Computed values

crystal; space group; case; functional; remark; result
platinum monoboride(100); I4/mmm; 3.8 Å thick layer; LDA; doubtful: it includes the strain energy of another functional's geometry; surface energy 2.3 J/m2
CuBiO2; Immm; H_O defect, 1 in every 16 substituted; SevenNet-0 (machine-learned potential); -; substitution energy 2.7 eV
Mn3As; P21/m; Al_As defect, 1 in every 8 substituted; r2SCAN; doubtful: the cells may be in different spin or electronic states, so their differences needn't come from the stated change; "density of states within about 0.4 eV of the Fermi level 0.556 states/eV per atom; spin polarisation near the Fermi level -3.57 %; net spin moment of the cell 3.699 μB"
calcium hafnium oxide; R-3; -; HISS; -; calculated smallest direct gap 7.625 eV